First-principles data

Compound  Symmetry  System  Theory  Remark  Largest spin moment on one atom [μB]
Li4MgCdCo2N4  Pm  -  r2SCAN+rVV10  not the ground state  2.381
VH₄O₂Cl₂  C2/m, monoclinic  -  r2SCAN+D3(BJ)-ATM  not the ground state  2.399
MnTiF₆  Fm3̄m, cubic  (001) slab, 15.8 Å film  PBEsol  -  4.283
Cs₈In₄SeCl₁₉  I4/mmm, tetragonal  -  HSE06  -  0.643
Cs₂MoOCl₅  I4mm, tetragonal  (100) slab, 14.3 Å film  PBEsol  -  0.443
BaH₄O₂Br₂  C2/c, monoclinic  point defect N(O), 1 in 16  EV93  doubtful: differences from other cells or methods may come from unequal k-meshes, smearings or other settings  0.597
Sr₄IrO₆  R3̄c, rhombohedral  -  r2SCAN+D3(BJ)  -  0.514
VSe2  P-6m2  sheet, 1 layer  r2SCAN+D3(BJ)  -  1.113
M-type GdTaO₄  -  (010) slab, 16.5 Å film  r2SCAN  -  6.930
wolframite-type MgWO₄  P2/c, monoclinic  point defect Ir(W), 1 in 8  BLYP  doubtful: differences from other cells or methods may come from unequal k-meshes, smearings or other settings  1.410
α-Cu₂V₂O₇  -  (010) slab, 5.1 Å film  PBEsol  not the ground state; doubtful: the cell isn't fully relaxed  0.497
Cs₂OsCl₅Br  I4mm, tetragonal  -  r2SCAN-L  -  1.437